Crystal	Symmetry	Case	Functional	Volume [Å³/atom]
AlAs5Ga7P3	Cm	-0.8% biaxial strain in the (001) plane	PBEsol	21